PBEsol on r2SCAN geometries run on Sn-for-Mo substitution in amorphous MoN, averaged over the different sites (remark: not checked against measurements; a learned potential made the glass; sites were chosen for an easy hop of the host's atom) finished: Eb(solute–V_Mo), neighbouring pair, positive for attraction = 0.91 eV